* KSe [Immm]: WC volume per atom 35.8 Å³/atom
* BiGaMg [F-43m]: mBJ directionally averaged hole effective mass (harmonic mean) 0.096 m0
* Sb2OSe2 [C2/m]: rVV10 theoretical direct band gap 0.751 eV
* ZrVAg [P4/nmm]: r2SCAN volume per atom 17.8 Å³/atom
* InSiCN [P3m1]: PBEsol+D3 directionally averaged hole effective mass (harmonic mean) 0.530 m0
* Au2Ge2BiSb [Pm], -1% uniaxial strain along [001]: HSE06 (remark: doubtful: it relaxed to a cell whose proportions differ from the given one's by over 8%) volume per atom 22.6 Å³/atom
* PbNa2Br4 [Cmmm]: PBEsol volume per atom 31.0 Å³/atom
* Al3InP2Sb2 [Cm]: PBEsol volume per atom 25.6 Å³/atom